Computed values

CdO [I4/m], (110) surface, 12.8 Å film; r²SCAN; ionization potential 5.77 eV
VMo$_2$WTe$_8$ [P3m1]; r²SCAN+rVV10; highest spin magnetic moment among all atomic sites 1.233 Bohr magnetons